We ran PET-MAD-S 1.6 (machine-learned potential) on the In$_{3}$PAs$_{2}$ (100) surface in Imm2 (8.5-Å-thick slab) and found that its surface energy per unit area is 0.61 J m-2.
When the Ti$_{5}$Si (100) surface in Cmmm (9.8-Å-thick slab) is calculated with r2SCAN, the surface energy per unit area is 1.83 J m-2.
We ran PBEsol on the Ti$_{4}$Ru$_{5}$Al (101) surface in P4/mmm (11.9-Å-thick slab) and found that its surface energy per unit area is 3.21 J m-2.
We ran r2SCAN on the BaSrCdPBi (100) surface in Cmc2$_{1}$ (4.6-Å-thick slab) and found that its surface energy per unit area is 0.65 J m-2.
We ran LDA on the CaLa$_{2}$Te$_{3}$ (10$\bar{1}$0) surface in P$\bar{3}$m1 (7.8-Å-thick slab) (remark: doubtful: it includes the strain energy of another functional's geometry) and found that its surface energy per unit area is 1.12 J m-2.
We ran r2SCAN on the CsCl-type TmCd (110) surface (5.2-Å-thick slab) (remark: doubtful) and found that its surface energy per unit area is 0.76 J m-2.
When the Y$_{3}$Ag$_{2}$In (110) surface in P4/mmm (10.2-Å-thick slab) is calculated with r²SCAN+SOC (remark: doubtful: it includes the strain energy of another functional's geometry), the surface energy per unit area is 1.05 J m-2.
We ran PBEsol on the (100) surface of FePd3 in I4/mmm (5.8 Å film) and found that its surface energy per unit area is 2.05 J m-2.
We ran HISS on the CsMnBiCl$_{6}$ (11$\bar{2}$0) surface in P312 (13.7-Å-thick slab) (remark: doubtful: it includes the strain energy of another functional's geometry) and found that its surface energy per unit area is 0.15 J m-2.
When the (100) surface of CoSn4 in P4/nbm (6.2 Å film) is calculated with HSE06 (remark: doubtful: it includes the strain energy of another functional's geometry), the surface energy per unit area is 0.21 J m-2.
When the CdSnWO$_{6}$ (100) surface in P4$_{2}$nm (7.3-Å-thick slab) is calculated with GAM (remark: doubtful: it includes the strain energy of another functional's geometry), the surface energy per unit area is 0.63 J m-2.
When the (10-10) surface of Hf3Pt2NiAl3 in P-62m (6.1 Å film) is calculated with r2SCAN, the surface energy per unit area is 2.23 J m-2.
When the Mg$_{2}$C$_{3}$ (100) surface in C2/m (18.6-Å-thick slab) is calculated with PBEsol, the surface energy per unit area is 1.80 J m-2.
We ran PBEsol on the LaSc$_{5}$Zn$_{4}$ (101) surface in P4/mmm (9.8-Å-thick slab) and found that its surface energy per unit area is 1.47 J m-2.
When the CaLa$_{2}$Ag$_{6}$ (10$\bar{1}$0) surface in P6/mmm (7.1-Å-thick slab) is calculated with vdW-DF-cx (remark: doubtful: it includes the strain energy of another functional's geometry), the surface energy per unit area is 1.29 J m-2.
When the TiNb$_{4}$ (100) surface in C2/m (13.4-Å-thick slab) is calculated with LDA (remark: doubtful: it includes the strain energy of another functional's geometry), the surface energy per unit area is 2.67 J m-2.